Computed values

- magnesium monoxide (MgO), Hg substitutional on Mg, charge +1, spin 1/2, about D4h symmetry, nucleus: Mg with 6 O at 1.99 to 2.12 Å, 4.28 Å from the atom with the most spin, mean of 2 alike: DD-PBE0 on HSE06 geometries (remark: the isotropic part lacks core polarization) ²⁵Mg isotropic hyperfine coupling constant 0.56 MHz, ²⁵Mg axial hyperfine parameter b (A∥ = a + 2b) 0.03 MHz
- aluminium nitride (AlN), complex formed by an O substitutional on N and a Mg substitutional on Al, charge +1, spin 1/2, about Cs symmetry, nucleus: Mg with 3 N at 1.98 to 2.21 Å and 1 O at 2.02 Å, part of the defect, 2.21 Å from the atom with the most spin: r²SCAN on HSE06 geometries (remark: the isotropic part lacks core polarization) ²⁵Mg isotropic hyperfine coupling constant 7.37 MHz, ²⁵Mg axial hyperfine parameter b (A∥ = a + 2b) -1.65 MHz
- zinc monoxide (ZnO), complex formed by a Mg substitutional on Zn and a Cu substitutional on Zn, charge 0, spin 1/2, about C1 symmetry, nucleus: Mg with 4 O at 1.95 to 1.97 Å, part of the defect, 3.24 Å from the atom with the most spin: DD-PBE0 on HSE06 geometries (remark: the isotropic part lacks core polarization) ²⁵Mg isotropic hyperfine coupling constant 0.23 MHz, ²⁵Mg axial hyperfine parameter b (A∥ = a + 2b) -0.13 MHz
- gallium monophosphide (GaP), complex formed by an O substitutional on P and a Mg substitutional on Ga, charge -1, spin 1/2, about Cs symmetry, nucleus: Mg with 1 O at 2.00 Å and 3 P at 2.53 to 2.54 Å, part of the defect, 3.41 Å from the atom with the most spin: hybrid DFT (HSE06) (remark: the isotropic part lacks core polarization) ²⁵Mg isotropic hyperfine coupling constant -2.28 MHz, ²⁵Mg axial hyperfine parameter b (A∥ = a + 2b) -0.42 MHz
- gallium mononitride (GaN), complex formed by a Mg substitutional on Ga and a Mg substitutional on Ga, charge -1, spin 1/2, about Cs symmetry, nucleus: Mg with 4 N at 2.01 to 2.10 Å, part of the defect, 2.1 Å from the atom with the most spin: hybrid DFT (HSE06) (remark: the isotropic part lacks core polarization) ²⁵Mg isotropic hyperfine coupling constant 4.47 MHz, ²⁵Mg axial hyperfine parameter b (A∥ = a + 2b) -1.46 MHz
- 4H-carborundum, complex formed by an interstitial O atom and a Mg substitutional on Si, 4H polytype, charge +1, spin 1/2, on the quasi-cubic site of Si, about C1 symmetry, nucleus: Mg with 1 O at 1.99 Å and 4 C at 2.02 to 2.46 Å, part of the defect, 2.1 Å from the atom with the most spin: hybrid DFT (HSE06) (remark: the isotropic part lacks core polarization) ²⁵Mg isotropic hyperfine coupling constant 4.75 MHz, ²⁵Mg axial hyperfine parameter b (A∥ = a + 2b) -4.18 MHz
- theta-aluminum(III) oxide, complex formed by a vacant Al site and a Mg substitutional on Al, charge -1, spin 3/2, on the Al site with 4 O at a mean 1.77 Å and the Al site with 6 O at a mean 1.93 Å, about Cs symmetry, nucleus: Mg with 6 O at 1.99 to 2.15 Å, part of the defect, 3.56 Å from the atom with the most spin: PBEsol on HSE06 geometries (remark: the ground state is unsure; the isotropic part lacks core polarization) ²⁵Mg isotropic hyperfine coupling constant 0.28 MHz, ²⁵Mg axial hyperfine parameter b (A∥ = a + 2b) -0.06 MHz